Relaxed structures from a DFT study of interstitial H near the interface of amorphous Al2O3 on monolayer MoS2

They can include metastable forms and reference structures, such as a clean host or a free molecule. Learned potentials proposed many of the starting structures, and made any amorphous part.

A periodic cell (Al60H9Mo16O94S32, charge -1), relaxed in r2SCAN+rVV10:
211
Lattice="12.6898 0 0 0 10.9897 0 0 0 19.6064" pbc="T T T"
S 5.203 10.098 1.441
S 3.559 1.81 1.52
S 6.726 1.836 1.513
S 9.893 1.83 1.524
S 1.961 4.546 1.504
S 5.133 4.58 1.517
S 8.306 4.591 1.508
S 11.478 4.565 1.508
S 0.358 7.305 1.505
S 3.529 7.335 1.538
S 6.706 7.329 1.533
S 9.869 7.343 1.518
S 8.304 10.072 1.525
S 11.439 10.074 1.508
S 0.355 1.816 1.595
S 1.982 10.005 1.568
Mo 1.972 0.888 3.078
Mo 5.157 0.879 3.069
Mo 8.301 0.916 3.072
Mo 11.459 0.877 3.095
Mo 3.548 3.647 3.071
Mo 0.391 3.675 3.096
Mo 6.734 3.674 3.073
Mo 9.882 3.675 3.07
Mo 1.914 6.355 3.066
Mo 5.121 6.4 3.082
Mo 8.294 6.409 3.073
Mo 11.462 6.403 3.052
Mo 0.276 9.12 3.075
Mo 3.711 9.217 3.074
Mo 6.701 9.183 3.084
Mo 9.904 9.183 3.091
S 0.383 1.81 4.635
S 3.563 1.806 4.609
S 6.723 1.836 4.631
S 9.886 1.843 4.618
S 1.98 4.563 4.65
S 5.132 4.568 4.631
S 8.308 4.587 4.634
S 11.468 4.594 4.61
S 0.357 7.292 4.623
S 3.518 7.337 4.61
S 6.713 7.324 4.637
S 9.88 7.326 4.626
S 1.971 9.997 4.567
S 8.301 10.082 4.643
S 5.197 10.108 4.713
S 11.469 10.072 4.678
H 2.072 10.678 6.547
H 11.341 6.174 6.61
H 8.232 7.123 6.802
H 8.861 1.426 6.903
H 3.191 2.303 7.253
O 11.436 3.356 7.272
O 2.24 2.634 7.352
O 2.269 10.917 7.477
O 11.314 6.191 7.583
O 9.337 1.419 7.74
O 8.454 6.964 7.736
O 10.673 8.986 7.692
O 12.33 0.567 7.845
O 4.732 2.037 7.789
O 0.848 8.805 7.895
Al 11.08 1.858 7.981
O 6.7 4.542 8.049
O 3.937 4.807 8.041
O 1.077 5.353 8.059
Al 1.29 1.328 8.218
Al 12.099 4.591 8.24
Al 10.152 7.466 8.226
Al 12.083 9.783 8.236
Al 5.311 3.583 8.392
Al 2.308 4.095 8.377
Al 1.088 7.121 8.425
O 2.864 7.568 8.409
O 4.561 9.887 8.433
Al 2.612 9.418 8.474
Al 7.161 6.058 8.64
O 5.695 7.146 8.587
Al 5.202 0.611 8.671
Al 4.099 6.387 8.777
O 6.863 1.047 9.135
O 0.505 2.814 9.205
Al 8.607 1.373 9.402
Al 5.565 8.733 9.366
O 2.269 1.113 9.689
O 10.684 1.888 9.745
O 11.585 4.684 9.92
O 10.149 7.11 9.916
O 0.235 7.235 9.97
O 12.066 9.881 10.037
O 2.722 3.825 10.071
O 5.314 3.392 10.202
O 2.17 9.655 10.235
O 9.337 10.93 10.176
O 7.626 6.158 10.35
O 6.915 9.313 10.266
O 4.847 0.574 10.468
O 3.817 6.131 10.523
Al 1.714 2.52 10.609
O 8.04 2.517 10.658
Al 11.806 2.999 10.688
Al 11.087 0.205 10.775
Al 11.564 6.263 10.776
Al 3.131 0.169 10.938
Al 6.228 1.893 10.866
O 4.663 8.565 10.867
Al 0.594 8.787 10.913
Al 4.073 4.427 11.122
Al 8.239 10.029 11.158
O 12.484 1.185 11.353
Al 8.979 7.075 11.36
Al 3.478 7.524 11.623
O 0.587 3.286 11.816
Al 6.872 5.563 11.826
Al 5.633 9.906 11.773
O 9.219 8.762 11.874
O 7.049 0.132 12.018
O 2.58 1.659 12.092
Al 8.857 3.068 12.086
O 10.599 3.392 12.062
O 10.263 6.112 12.111
O 1.8 7.867 12.082
O 5.344 4.94 12.349
O 12.609 5.674 12.265
O 12.105 8.383 12.335
O 3.922 10.351 12.392
O 10.606 10.773 12.51
O 5.863 2.248 12.639
O 2.936 4.318 12.609
O 7.733 4.262 12.696
Al 0.716 1.583 12.847
O 7.786 6.744 12.778
Al 1.063 4.421 13.108
Al 10.978 4.833 13.104
Al 0.528 7.124 13.145
Al 10.618 9.078 13.102
O 8.809 1.744 13.216
O 6.223 8.968 13.191
O 4.062 7.104 13.272
Al 7.078 1.201 13.643
Al 3.227 2.67 13.637
O 1.379 0.005 13.65
Al 10.324 1.021 13.708
Al 6.071 3.771 13.756
Al 3.124 10.758 13.843
Al 3.505 5.538 13.984
O 12.007 1.527 14.076
O 1.492 2.823 14.13
Al 8.148 5.656 14.13
O 1.655 5.841 14.121
Al 4.947 8.326 14.192
O 12.227 4.318 14.325
O 9.666 4.709 14.326
O 9.483 8.57 14.502
O 3.739 1.218 14.623
O 4.314 3.852 14.551
O 12.194 7.11 14.677
O 6.877 2.559 14.842
O 6.589 5.204 14.809
Al 7.524 9.094 14.787
O 11.699 9.709 14.847
O 6.976 10.848 14.821
O 3.677 9.438 14.897
Al 0.274 10.9 15.023
O 9.8 0.408 15.227
Al 12.607 2.779 15.396
O 6.065 8.217 15.526
Al 0.064 5.598 15.697
O 3.793 5.968 15.715
O 8.478 6.493 15.753
Al 10.103 7.111 15.827
Al 12.585 8.322 15.992
O 1.198 9.549 16.03
Al 10.071 9.78 16.042
Al 9.908 4.307 16.069
O 0.538 1.218 16.218
O 10.824 2.786 16.251
Al 4.109 1.357 16.377
O 11.015 5.648 16.401
O 8.293 9.577 16.446
O 0.68 4.068 16.513
Al 4.287 4.374 16.456
Al 2.903 9.481 16.488
Al 7.002 2.695 16.614
Al 7.067 5.435 16.603
Al 9.87 1.362 16.709
O 1.016 6.923 16.663
Al 7.094 10.954 16.68
O 3.32 2.87 16.78
O 8.327 4.07 16.795
O 10.949 8.326 16.77
O 5.755 1.25 16.876
O 5.872 4.032 17.041
Al 2.731 6.599 17.012
O 3.024 0.135 17.165
O 8.176 1.392 17.159
Al 5.603 8.039 17.222
O 3.67 8.119 17.316
O 10.621 10.947 17.47
Al 1.984 3.691 17.61
Al 1.384 0.723 17.668
O 6.312 6.584 17.677
O 5.996 9.733 17.727
O 2.973 5.096 17.878
H 11.376 10.77 18.069
H 5.632 10.1 18.549
O 0.395 10.6 18.513
O 1.503 2.279 18.566
H 1.008 2.266 19.424
H 0.643 10.22 19.363

A periodic cell (Al60H9Mo16O94S32, net moment 1 μB), relaxed in r2SCAN+rVV10:
211
Lattice="12.6898 0 0 0 10.9897 0 0 0 19.6064" pbc="T T T"
S 1.375 1.014 1.539
S 4.531 1.025 1.478
S 7.702 1.032 1.478
S 10.878 1.04 1.492
S 2.959 3.795 1.476
S 6.118 3.786 1.462
S 9.293 3.779 1.465
S 12.461 3.791 1.489
S 4.53 6.536 1.474
S 7.7 6.529 1.465
S 10.877 6.538 1.478
S 1.37 6.554 1.49
S 2.947 9.277 1.502
S 6.11 9.275 1.48
S 9.289 9.288 1.467
S 12.468 9.267 1.523
Mo 6.114 0.115 3.036
Mo 9.288 0.119 3.035
Mo 1.378 2.887 3.037
Mo 4.54 2.867 3.025
Mo 7.702 2.877 3.02
Mo 10.871 2.874 3.039
Mo 2.951 5.622 3.034
Mo 6.113 5.613 3.025
Mo 9.28 5.603 3.019
Mo 12.481 5.626 3.029
Mo 4.538 8.357 3.047
Mo 7.705 8.368 3.017
Mo 10.859 8.374 3.036
Mo 2.969 0.111 3.061
Mo 12.444 0.116 3.061
Mo 1.364 8.363 3.066
S 4.547 1.044 4.597
S 7.702 1.046 4.583
S 1.356 1.051 4.581
S 10.86 1.052 4.602
S 2.969 3.795 4.577
S 6.119 3.783 4.58
S 9.281 3.786 4.582
S 12.479 3.794 4.574
S 1.366 6.528 4.606
S 4.539 6.523 4.595
S 7.702 6.534 4.566
S 10.87 6.528 4.553
S 2.958 9.271 4.619
S 6.129 9.274 4.591
S 9.274 9.28 4.585
S 12.446 9.275 4.608
H 1.855 0 6.558
H 11.129 6.469 6.667
H 8.085 7.086 6.775
H 8.569 1.537 6.891
H 2.947 2.526 7.29
O 11.143 3.628 7.261
O 1.984 2.855 7.358
O 2.018 0.156 7.499
O 11.114 6.468 7.648
O 9.069 1.655 7.708
O 8.236 7.14 7.739
O 10.424 9.226 7.67
O 12.07 0.817 7.825
O 4.461 2.269 7.786
O 0.586 9.034 7.901
Al 10.807 2.112 7.956
O 6.435 4.78 8.049
O 3.674 5.035 8.048
O 0.826 5.578 8.066
Al 1.02 1.567 8.228
Al 11.827 10.027 8.236
Al 11.851 4.814 8.269
Al 9.907 7.718 8.258
Al 5.049 3.814 8.403
Al 2.046 4.319 8.391
Al 0.81 7.346 8.439
O 2.596 7.79 8.401
O 4.302 10.112 8.431
Al 2.349 9.632 8.48
O 5.432 7.373 8.604
Al 4.933 0.839 8.678
Al 6.907 6.29 8.655
Al 3.831 6.615 8.791
O 6.594 1.287 9.127
O 0.229 3.076 9.187
Al 8.344 1.624 9.389
Al 5.29 8.96 9.386
O 1.972 1.353 9.707
O 10.399 2.142 9.719
O 11.301 4.928 9.935
O 9.881 7.392 9.946
O 12.655 7.476 9.985
O 11.8 10.134 10.032
O 2.449 4.059 10.087
O 9.061 0.185 10.168
O 5.036 3.624 10.206
O 1.903 9.89 10.237
O 6.635 9.556 10.279
O 7.364 6.411 10.36
O 4.567 0.805 10.468
O 3.532 6.373 10.535
Al 1.42 2.768 10.617
O 7.763 2.762 10.651
Al 11.506 3.245 10.698
Al 10.806 0.447 10.77
Al 11.281 6.511 10.788
Al 2.85 0.41 10.946
Al 5.958 2.127 10.869
O 4.381 8.801 10.89
Al 0.32 9.031 10.919
Al 3.795 4.671 11.135
Al 7.96 10.284 11.161
O 12.193 1.447 11.342
Al 8.701 7.339 11.381
Al 3.193 7.757 11.648
O 0.296 3.538 11.815
Al 6.596 5.823 11.828
Al 5.35 10.158 11.777
O 8.933 9.024 11.894
O 6.764 0.387 12.014
O 2.299 1.915 12.098
Al 8.565 3.315 12.086
O 10.304 3.634 12.068
O 9.971 6.356 12.118
O 1.516 8.114 12.102
O 5.072 5.188 12.337
O 12.318 5.928 12.268
O 11.816 8.643 12.334
O 3.639 10.608 12.411
O 10.324 0.044 12.504
O 5.582 2.493 12.636
O 2.638 4.593 12.631
O 7.446 4.513 12.704
Al 0.417 1.836 12.849
O 7.497 6.999 12.793
Al 0.755 4.676 13.11
Al 10.675 5.079 13.112
Al 10.336 9.344 13.121
O 8.513 1.996 13.219
Al 0.216 7.384 13.151
O 5.932 9.221 13.198
O 3.758 7.343 13.327
O 1.084 0.262 13.647
Al 6.788 1.451 13.647
Al 2.924 2.918 13.624
Al 10.03 1.274 13.706
Al 5.809 4.022 13.725
Al 2.828 0.033 13.856
Al 3.149 5.801 14.031
O 11.713 1.778 14.078
O 1.196 3.081 14.127
Al 7.851 5.914 14.148
O 1.323 6.104 14.142
Al 4.647 8.603 14.196
O 11.923 4.565 14.32
O 9.367 4.965 14.337
O 4.052 4.086 14.518
O 9.177 8.839 14.512
O 3.416 1.488 14.657
O 11.849 7.364 14.672
O 6.664 0.11 14.82
O 6.589 2.818 14.846
O 6.288 5.453 14.831
Al 7.222 9.341 14.79
O 11.404 9.963 14.835
O 3.384 9.711 14.917
Al 12.665 0.169 15.021
O 9.495 0.652 15.22
Al 12.316 3.036 15.397
O 5.758 8.448 15.527
Al 12.46 5.859 15.693
O 3.39 6.093 15.821
O 8.193 6.756 15.759
Al 9.834 7.357 15.806
Al 12.277 8.586 15.984
O 0.893 9.817 16.032
Al 9.63 4.556 16.075
Al 9.744 10.027 16.051
O 0.242 1.476 16.221
O 10.533 3.03 16.253
Al 4.113 4.541 16.306
Al 3.784 1.626 16.413
O 10.729 5.896 16.413
O 0.395 4.327 16.488
Al 2.592 9.733 16.499
O 7.966 9.833 16.457
Al 6.733 2.957 16.615
Al 6.808 5.71 16.629
O 0.692 7.209 16.645
Al 6.779 0.227 16.667
Al 9.567 1.61 16.697
O 3.055 3.194 16.831
O 8.054 4.331 16.811
O 10.644 8.586 16.769
O 5.441 1.521 16.884
O 5.618 4.293 17.074
Al 2.37 6.826 17.121
O 2.703 0.398 17.208
O 7.874 1.644 17.154
Al 5.291 8.289 17.221
O 3.358 8.355 17.318
O 10.28 0.204 17.484
Al 1.681 4.015 17.629
Al 1.05 0.99 17.693
O 6.042 6.86 17.702
O 5.651 10.008 17.7
H 11.089 0.044 18.02
O 2.396 5.466 18.177
H 5.152 10.452 18.395
O 0.017 10.871 18.485
O 1.165 2.57 18.558
H 0.135 10.382 19.305
H 0.638 2.693 19.366

A periodic cell (Al60H9Mo16O94S32, charge +1), relaxed in r2SCAN+rVV10:
211
Lattice="12.6898 0 0 0 10.9897 0 0 0 19.6064" pbc="T T T"
S 3.567 1.68 1.501
S 6.73 1.679 1.493
S 9.903 1.677 1.496
S 1.968 4.419 1.524
S 5.142 4.423 1.497
S 8.313 4.424 1.485
S 11.501 4.422 1.487
S 0.397 7.175 1.478
S 3.57 7.164 1.496
S 6.727 7.17 1.499
S 9.893 7.182 1.484
S 1.997 9.912 1.514
S 5.15 9.915 1.502
S 8.314 9.918 1.493
S 11.467 9.92 1.506
S 0.366 1.689 1.57
Mo 8.313 0.76 3.049
Mo 9.904 3.52 3.046
Mo 8.316 6.251 3.046
Mo 11.491 6.264 3.025
Mo 0.376 9.002 3.044
Mo 1.984 0.765 3.061
Mo 5.15 0.761 3.057
Mo 11.479 0.753 3.07
Mo 0.384 3.527 3.091
Mo 3.563 3.507 3.067
Mo 6.733 3.509 3.054
Mo 5.148 6.248 3.062
Mo 1.979 6.259 3.053
Mo 3.576 8.989 3.062
Mo 6.738 9.003 3.059
Mo 9.898 9.009 3.059
S 0.387 1.676 4.631
S 3.57 1.67 4.612
S 6.734 1.679 4.615
S 9.897 1.69 4.599
S 1.981 4.442 4.629
S 5.152 4.417 4.622
S 8.32 4.425 4.611
S 11.475 4.459 4.595
S 0.383 7.173 4.599
S 3.564 7.162 4.622
S 6.739 7.168 4.616
S 9.903 7.172 4.595
S 1.969 9.902 4.581
S 5.153 9.919 4.619
S 8.317 9.924 4.619
S 11.489 9.913 4.618
H 11.371 6.226 6.629
H 2.007 10.677 6.589
H 8.22 7.181 6.826
H 8.841 1.517 6.932
O 11.452 3.382 7.249
H 3.226 2.329 7.295
O 2.262 2.661 7.345
O 2.273 10.947 7.483
O 11.311 6.209 7.596
O 10.694 9.002 7.648
O 8.458 7 7.747
O 12.336 0.599 7.829
O 9.342 1.474 7.75
O 4.738 2.067 7.774
O 0.855 8.834 7.883
Al 11.092 1.897 7.998
O 6.694 4.584 8.027
O 3.933 4.84 8.045
O 1.083 5.388 8.047
Al 1.296 1.367 8.225
Al 10.161 7.5 8.239
Al 12.087 9.81 8.242
Al 12.117 4.602 8.254
Al 5.312 3.616 8.401
Al 2.304 4.12 8.393
Al 1.098 7.154 8.444
O 2.871 7.603 8.408
O 4.561 9.92 8.44
Al 2.621 9.449 8.498
O 5.693 7.178 8.599
Al 5.201 0.647 8.69
Al 7.16 6.089 8.654
Al 4.097 6.417 8.799
O 6.862 1.092 9.133
O 0.514 2.868 9.181
Al 8.605 1.416 9.416
Al 5.556 8.762 9.392
O 2.272 1.153 9.692
O 10.695 1.928 9.752
O 11.581 4.716 9.923
O 10.155 7.162 9.924
O 0.237 7.274 9.975
O 12.063 9.917 10.032
O 2.72 3.86 10.086
O 5.308 3.422 10.201
O 2.166 9.696 10.246
O 9.339 10.97 10.174
O 6.907 9.355 10.278
O 7.637 6.195 10.353
O 4.845 0.609 10.477
O 3.805 6.17 10.539
Al 1.704 2.555 10.616
O 8.039 2.561 10.666
Al 11.793 3.044 10.712
Al 11.091 0.242 10.78
Al 11.56 6.3 10.78
Al 6.229 1.93 10.875
O 4.653 8.599 10.894
Al 0.593 8.827 10.924
Al 3.13 0.208 10.953
Al 4.071 4.469 11.136
Al 8.237 10.073 11.162
O 12.5 1.222 11.347
Al 8.98 7.123 11.369
Al 3.473 7.551 11.657
O 0.581 3.328 11.815
Al 6.879 5.613 11.829
Al 5.631 9.952 11.785
O 9.217 8.809 11.88
O 7.048 0.177 12.022
O 2.58 1.703 12.099
Al 8.851 3.109 12.099
O 10.592 3.429 12.075
O 10.256 6.148 12.108
O 1.794 7.905 12.1
O 5.356 4.979 12.334
O 12.601 5.717 12.263
O 12.095 8.431 12.332
O 3.924 10.404 12.415
O 10.608 10.823 12.511
O 5.865 2.287 12.642
O 2.922 4.383 12.632
O 7.731 4.307 12.714
O 7.783 6.791 12.788
Al 0.712 1.621 12.855
Al 1.042 4.466 13.109
Al 10.964 4.879 13.112
Al 0.498 7.172 13.146
Al 10.611 9.128 13.106
O 8.802 1.787 13.23
O 6.217 9.012 13.202
O 4.042 7.132 13.33
Al 3.217 2.709 13.624
O 1.378 0.05 13.673
Al 10.32 1.065 13.713
Al 7.075 1.241 13.651
Al 6.1 3.815 13.725
Al 3.121 10.815 13.864
Al 3.433 5.591 14.033
O 12.006 1.565 14.083
O 1.488 2.871 14.128
Al 8.138 5.712 14.148
O 1.608 5.894 14.144
Al 4.936 8.387 14.199
O 12.214 4.359 14.321
O 9.66 4.77 14.339
O 4.345 3.881 14.511
O 9.474 8.635 14.51
O 3.716 1.282 14.659
O 12.137 7.156 14.671
O 6.576 5.246 14.839
Al 7.516 9.132 14.795
O 11.714 9.748 14.847
O 6.963 10.891 14.829
O 6.875 2.609 14.851
O 3.655 9.486 14.915
Al 0.255 10.971 15.033
O 9.803 0.442 15.233
Al 12.613 2.84 15.397
O 6.05 8.24 15.53
Al 0.072 5.655 15.69
O 3.683 5.881 15.827
O 8.486 6.555 15.761
Al 10.132 7.147 15.807
Al 12.569 8.386 15.975
Al 9.931 4.353 16.073
O 1.163 9.648 16.14
Al 10.045 9.816 16.054
O 0.533 1.286 16.225
O 10.833 2.827 16.255
Al 4.434 4.334 16.288
Al 4.096 1.429 16.412
O 11.029 5.69 16.418
O 0.698 4.125 16.491
Al 2.892 9.522 16.503
O 8.269 9.622 16.464
Al 7.037 2.748 16.618
Al 7.11 5.502 16.633
O 0.996 7.017 16.634
Al 7.084 0.017 16.675
Al 9.872 1.408 16.703
O 3.369 3.001 16.828
O 8.357 4.124 16.814
O 10.941 8.377 16.777
O 5.747 1.309 16.898
O 5.924 4.084 17.084
Al 2.668 6.619 17.123
O 3.028 0.187 17.203
O 8.179 1.435 17.166
Al 5.593 8.079 17.224
O 3.658 8.151 17.331
O 10.599 0.006 17.495
Al 1.988 3.813 17.63
Al 1.373 0.771 17.66
O 6.341 6.649 17.712
O 5.972 9.788 17.722
H 11.376 10.859 18.07
O 2.668 5.278 18.203
H 5.435 10.236 18.386
O 1.523 2.343 18.546
O 0.361 10.807 18.677
H 0.56 9.921 18.983
H 0.988 2.342 19.363

A periodic cell (Al60H9Mo16O94S32, charge +1), relaxed in r2SCAN+rVV10:
211
Lattice="12.6898 0 0 0 10.9897 0 0 0 19.6064" pbc="T T T"
S 3.556 1.638 1.477
S 6.72 1.637 1.474
S 9.889 1.633 1.481
S 1.957 4.382 1.5
S 5.133 4.382 1.474
S 8.301 4.386 1.468
S 11.487 4.386 1.472
S 0.382 7.136 1.453
S 3.561 7.125 1.47
S 6.719 7.131 1.48
S 9.883 7.145 1.468
S 1.986 9.872 1.488
S 5.141 9.874 1.48
S 8.302 9.879 1.478
S 11.452 9.881 1.488
S 0.353 1.648 1.55
Mo 1.973 0.725 3.038
Mo 5.139 0.72 3.035
Mo 8.299 0.719 3.036
Mo 3.553 3.468 3.042
Mo 6.72 3.468 3.036
Mo 9.888 3.476 3.025
Mo 1.967 6.223 3.026
Mo 5.138 6.208 3.038
Mo 8.307 6.215 3.029
Mo 11.48 6.233 3.013
Mo 3.566 8.948 3.037
Mo 0.365 8.961 3.019
Mo 6.725 8.962 3.041
Mo 9.886 8.968 3.045
Mo 11.467 0.713 3.055
Mo 0.377 3.486 3.067
S 0.379 1.637 4.61
S 3.56 1.631 4.588
S 6.717 1.637 4.596
S 9.882 1.644 4.591
S 1.973 4.406 4.603
S 5.138 4.378 4.601
S 8.307 4.386 4.591
S 11.467 4.425 4.562
S 0.377 7.138 4.579
S 3.552 7.122 4.597
S 6.725 7.127 4.597
S 9.897 7.133 4.585
S 1.957 9.858 4.551
S 5.139 9.879 4.598
S 8.303 9.882 4.604
S 11.482 9.87 4.6
H 2.097 10.602 6.52
H 10.602 3.756 6.849
H 8.421 6.979 6.796
H 9.332 1.399 7.071
H 3.338 2.349 7.288
O 2.352 2.658 7.312
O 11.362 3.597 7.42
O 2.401 10.903 7.393
O 11.711 6.591 7.733
O 8.599 6.897 7.745
O 10.617 9.162 7.66
O 12.441 0.635 7.805
O 4.795 2.063 7.754
O 9.65 1.668 7.941
O 0.836 8.929 7.855
O 6.745 4.575 8.04
Al 1.454 1.303 8.123
O 3.96 4.82 8.091
O 1.169 5.372 8.062
Al 10.292 7.582 8.23
Al 12.07 9.88 8.22
Al 12.141 4.974 8.265
Al 0.882 7.195 8.308
O 2.808 7.597 8.31
Al 11.465 2.027 8.35
Al 5.348 3.621 8.4
Al 2.333 4.091 8.408
O 4.626 9.905 8.439
Al 2.624 9.407 8.464
Al 7.199 6.097 8.646
O 5.696 7.158 8.604
Al 5.246 0.631 8.669
Al 4.042 6.444 8.772
O 0.432 2.772 9.034
O 6.918 1.082 9.096
Al 8.62 1.43 9.427
Al 5.604 8.749 9.396
O 2.353 1.137 9.623
O 11.585 4.892 9.926
O 10.151 7.293 9.944
O 10.903 1.996 10.047
O 0.312 7.34 10.003
O 12.076 9.929 10.007
O 2.599 3.762 10.112
O 9.423 0.066 10.215
O 5.276 3.404 10.191
O 2.235 9.689 10.223
O 6.959 9.361 10.283
O 7.652 6.222 10.356
O 4.895 0.609 10.463
O 3.729 6.167 10.514
Al 1.544 2.388 10.593
O 8.051 2.595 10.66
Al 11.678 3.389 10.833
Al 11.576 6.522 10.833
Al 3.171 0.214 10.934
Al 11.26 0.284 10.857
Al 6.225 1.943 10.878
O 4.713 8.57 10.908
Al 0.655 8.886 10.906
Al 3.994 4.447 11.095
Al 8.285 10.135 11.143
O 0.217 0.946 11.363
Al 8.958 7.204 11.371
Al 3.477 7.56 11.644
O 0.48 3.283 11.807
Al 6.851 5.65 11.818
Al 5.674 9.947 11.787
O 9.212 8.881 11.927
O 7.073 0.202 12.019
O 2.619 1.702 12.109
Al 8.813 3.153 12.122
O 10.51 3.623 12.134
O 1.822 7.974 12.142
O 10.269 6.309 12.158
O 5.326 4.982 12.286
O 12.599 5.74 12.267
O 12.095 8.416 12.292
O 3.962 10.408 12.405
O 10.703 10.854 12.536
O 5.889 2.307 12.64
O 2.889 4.391 12.616
O 7.705 4.354 12.732
O 7.747 6.836 12.782
Al 0.793 1.555 12.908
Al 1.023 4.458 13.092
Al 0.533 7.195 13.148
Al 10.635 9.137 13.113
O 8.832 1.814 13.232
Al 10.946 5.039 13.174
O 6.233 9.038 13.231
O 4.055 7.137 13.323
Al 3.228 2.725 13.599
Al 10.339 1.077 13.732
Al 7.087 1.266 13.653
Al 6.093 3.846 13.711
O 1.441 0.048 13.781
Al 3.183 10.834 13.865
Al 3.424 5.602 14.017
O 12.024 1.586 14.07
O 1.492 2.882 14.115
O 1.606 5.896 14.134
Al 8.094 5.787 14.166
Al 4.941 8.389 14.205
O 12.199 4.388 14.325
O 9.636 4.89 14.373
O 4.34 3.909 14.489
O 9.49 8.645 14.532
O 3.762 1.313 14.65
O 12.156 7.171 14.661
O 6.884 2.645 14.846
O 6.543 5.285 14.846
Al 7.508 9.158 14.801
O 6.973 10.924 14.836
O 3.67 9.497 14.926
O 11.734 9.752 14.854
Al 0.277 10.963 15.085
O 9.813 0.451 15.241
Al 12.605 2.858 15.386
O 6.048 8.262 15.546
Al 0.071 5.671 15.69
O 3.672 5.9 15.819
O 8.431 6.617 15.796
Al 10.09 7.175 15.836
Al 12.565 8.386 15.984
Al 9.92 4.387 16.082
Al 10.047 9.831 16.066
O 0.514 1.309 16.244
O 10.815 2.854 16.233
O 1.152 9.655 16.204
Al 4.433 4.359 16.268
Al 4.102 1.456 16.407
O 11.019 5.725 16.429
O 0.691 4.137 16.487
Al 2.894 9.544 16.508
O 8.27 9.649 16.472
Al 7.036 2.777 16.615
Al 7.086 5.535 16.649
O 0.992 7.023 16.637
Al 7.085 0.045 16.682
Al 9.872 1.43 16.705
O 3.366 3.027 16.813
O 8.346 4.162 16.82
O 10.939 8.393 16.79
O 5.752 1.339 16.901
O 5.914 4.106 17.082
Al 2.668 6.636 17.123
O 3.027 0.217 17.192
O 8.182 1.466 17.165
Al 5.581 8.105 17.236
O 3.651 8.171 17.34
O 10.602 0.032 17.503
Al 1.988 3.834 17.622
Al 1.374 0.793 17.668
O 6.307 6.668 17.736
O 5.967 9.817 17.726
H 11.376 10.899 18.086
O 2.66 5.297 18.205
H 5.439 10.264 18.398
O 1.531 2.367 18.548
O 0.371 10.839 18.708
H 0.522 9.912 18.897
H 0.997 2.372 19.364
